First-principles data

Formula & Method & Computed band gap [eV] & expt. \\
\hline
rock-salt YN & BEEF-vdW & 0.30 & band gap 1.5 eV \\